Simulation summary

Calculations on a C atom (in a molecule with no bond to the surface; bonded to 3 C and Ru; one of 2 alike) of intact adsorbed Ru(EtCp)2 on hydroxylated α-Al2O3(0001), with 15.3 bridging OH per nm² (coverage 0.73 per nm²) with r2SCAN+rVV10 yield a minimum bond distance r_min(C–C) of 1.43 Å, a longest C–C bond of 1.49 Å, a C–Ru bond length of 2.19 Å and a vertical distance above the highest heavy atom of the adsorbate-free surface of 4.2 Å.